DFT results

## tetragonal Al4C2SeS (space group I-4, #82)
DFT-r2SCAN results
rms displacement of Al along c at 298 K: 0.074 Å
rms vibrational amplitude of aluminum in a direction perpendicular to c at 298 K: 0.073 Å
rms displacement of C along c at 298 K: 0.070 Å
rms vibrational amplitude of carbon in a direction perpendicular to c at 298 K: 0.071 Å
rms displacement of Se along c at 298 K: 0.074 Å
rms vibrational amplitude of selenium in a direction perpendicular to c at 298 K: 0.068 Å

## tetragonal zinc platinum oxide Zn2PtO4 (space group P4_322, #95), free holes
HSE06 + SOC results
Seebeck coefficient at 600 K and a carrier concentration of 1e+18 cm⁻³: 765 μV/K
Seebeck coefficient at 600 K and a carrier concentration of 1e+19 cm⁻³: 567 μV/K
Seebeck coefficient at 600 K and a carrier concentration of 1e+20 cm⁻³: 369 μV/K
Seebeck coefficient at 600 K and a carrier concentration of 1e+21 cm⁻³: 180 μV/K

## Ba3ZnO4 (space group R-3c), holes
r2SCAN + SOC results
Seebeck coefficient at 900 K and a carrier concentration of 1e+18 cm⁻³: 800 μV/K
Seebeck coefficient at 900 K and a carrier concentration of 1e+19 cm⁻³: 602 μV/K
Seebeck coefficient at 900 K and a carrier concentration of 1e+20 cm⁻³: 404 μV/K
Seebeck coefficient at 900 K and a carrier concentration of 1e+21 cm⁻³: 209 μV/K

## orthorhombic hafnium(IV) oxide (space group Pmn2_1, #31)
DFT-r2SCAN results
√⟨u²⟩ per Cartesian component for Hf at 298 K: 0.054 Å
√⟨u²⟩ per Cartesian component for O at 298 K: 0.071 Å

## tetragonal terbium orthovanadate (space group I4_1/amd, #141), free holes
r2SCAN + SOC results
Seebeck coefficient at 300 K and a carrier concentration of 1e+18 cm⁻³: 730 μV/K
Seebeck coefficient at 300 K and a carrier concentration of 1e+19 cm⁻³: 532 μV/K
Seebeck coefficient at 300 K and a carrier concentration of 1e+20 cm⁻³: 336 μV/K
Seebeck coefficient at 300 K and a carrier concentration of 1e+21 cm⁻³: 158 μV/K

## orthorhombic cesium silver uranium telluride CsAgUTe3 (space group Cmcm, #63), 300 K
r2SCAN+rVV10 results
force from third-order IFCs as % of that from second-order IFCs at classical thermal displacements: 24
percentage share of four-phonon interactions in the scattering of heat-conducting phonons: 8
percentage contribution of tunneling to thermal conductivity: 7

## orthorhombic calcium vanadium oxide CaV4O10 (space group Pmm2, #25)
r2SCAN+U results
E_form: -2.56 eV atom⁻¹

## monoclinic calcium iron niobium oxide Ca2FeNbO6 (space group P2_1/c, #14), 300 K
r2SCAN+U results
lattice thermal conductivity κL: 5.1 W m-1 K-1
κ_lat without phonon-isotope scattering: 5.1 W m-1 K-1
lattice thermal conductivity including grain-boundary scattering (100 nm grains): 3.9 W m-1 K-1
lattice thermal diffusivity: 1.8 mm²/s
volumetric heat capacity at constant volume: 2.80 MJ/(m³ K)
heat-capacity-weighted anharmonic phonon linewidth as a percentage of frequency: 2.5

## orthorhombic zinc gallium chromium oxide ZnGaCrO4 (space group Imma, #74)
r2SCAN+U results
magnetic moment per atom: 0.00 μB per atom

## Cu2S (space group P43212)
DFT-r2SCAN results
remark: signs depend on the cell's orientation
piezoelectric strain tensor component d14: -1.7 pC/N

## PdSO4 (space group C2/c)
DFT-r2SCAN results
constant-volume specific heat (Cv, 298 K): 0.476 kJ/(kg K)

## tetragonal cesium zinc arsenide CsZn4As3 (space group P4/mmm, #123)
DFT-r2SCAN results
remark: without LO-TO splitting
top zone-centre optical mode: 231 cm⁻¹

## Sc3As2Te (space group I4/mmm)
PBEsol + SOC results
ρ (I ∥ a) at 300 K: 20 micro-ohm cm
c-axis resistivity at 300 K: 22 micro-ohm cm

## triclinic Li3BP2O8 (space group P-1, #2), free holes
HSE06 + SOC results
remark: The holes are so heavy that they may hop rather than move in bands, which the calculation assumes
Seebeck coefficient at 900 K and a carrier concentration of 1e+18 cm⁻³: 840 μV/K
Seebeck coefficient at 900 K and a carrier concentration of 1e+19 cm⁻³: 642 μV/K
Seebeck coefficient at 900 K and a carrier concentration of 1e+20 cm⁻³: 443 μV/K
Seebeck coefficient at 900 K and a carrier concentration of 1e+21 cm⁻³: 245 μV/K

## triclinic magnesium manganese tantalum oxide Mg2MnTaO6 (space group P1, #1), 300 K
r2SCAN+U results
median mean free path of heat-carrying phonons: 53 nm
median group velocity of heat-carrying phonons: 3.7 km s⁻¹
median τ of heat-carrying phonons: 13 ps

## rhombohedral CoGeF6 (space group R-3, #148)
r2SCAN+U results
F_vib(50 K): 59 meV per atom
F_vib(100 K): 58 meV per atom
F_vib(200 K): 47 meV per atom
F_vib(298 K): 29 meV per atom
F_vib(600 K): -64 meV per atom
F_vib(1000 K): -244 meV per atom

## gamma-lithium iron dioxide
r2SCAN+U results
energy above the ground-state hull: 0.0 meV per atom
density: 4.40 g/cm^3
experimental value: LiFeO2 (cubic, Fm-3m): density 4.368 g/cm³ (single crystal)

## tetragonal strontium tin fluoride SrSnF4 (space group P4/nmm, #129), conduction electrons
r2SCAN + SOC results
Seebeck coefficient at 900 K and a carrier concentration of 1e+18 cm⁻³: -673 μV/K
Seebeck coefficient at 900 K and a carrier concentration of 1e+19 cm⁻³: -474 μV/K
Seebeck coefficient at 900 K and a carrier concentration of 1e+20 cm⁻³: -276 μV/K
Seebeck coefficient at 900 K and a carrier concentration of 1e+21 cm⁻³: -89 μV/K

## hexagonal cesium chromium bromide Cs3Cr2Br9 (space group P6_3/mmc, #194), 300 K
r2SCAN+U+rVV10 results
phonon frequency below which 50% of the heat is carried for a grain size of 100 nm: 26 cm⁻¹
phonon frequency below which 90% of the heat is carried for a grain size of 100 nm: 56 cm⁻¹

## La2PtAuAl6 (space group P4mm)
DFT-r2SCAN results
Drude plasma frequency in the a direction: 4.2 eV
ħω_p,c: 3.5 eV

## rhombohedral Sr4TeS3 (space group R-3m, #166), 600 K
r2SCAN+rVV10 results
lattice thermal conductivity κL: 2.4 W m-1 K-1
κ_lat without phonon-isotope scattering: 2.4 W m-1 K-1
lattice thermal conductivity including grain-boundary scattering (100 nm grains): 1.8 W m-1 K-1
lattice thermal diffusivity: 1.7 mm²/s
volumetric heat capacity at constant volume: 1.39 MJ/(m³ K)
heat-capacity-weighted anharmonic phonon linewidth as a percentage of frequency: 3.0

## orthorhombic thorium rhenium boride ThReB4 (space group Cmmm, #65)
r2SCAN + SOC results
remark: The undoped crystal's own electrons and holes change the coefficient by 10 μV/K or more up to 10²¹ per cm³ at 300 K, up to 10²¹ at 600 K and up to 10²¹ at 900 K, and the second set's often at heavier doping and lower temperature too. Those values, of which some even have their sign reversed, hang on the overlap, and on giving electrons and holes the same relaxation time. r2SCAN can close a real gap. HSE06 gives these bands no gap
ni at 300 K: 1.8e+21 per cm³
ni at 600 K: 1.9e+21 per cm³
ni at 900 K: 2e+21 per cm³

## Ba(AsF6)2 (space group Pm-3m)
DFT-r2SCAN results
remark: has imaginary modes
maximum imaginary frequency in the phonon spectrum (given as negative): -82 cm⁻¹
ω_max: 773 cm⁻¹

## orthorhombic La2ScSbO7 (space group Imma, #74), conduction electrons
HSE06 + SOC results
Seebeck coefficient at 900 K and a carrier concentration of 1e+18 cm⁻³: -563 μV/K
Seebeck coefficient at 900 K and a carrier concentration of 1e+19 cm⁻³: -366 μV/K
Seebeck coefficient at 900 K and a carrier concentration of 1e+20 cm⁻³: -181 μV/K
Seebeck coefficient at 900 K and a carrier concentration of 1e+21 cm⁻³: -52 μV/K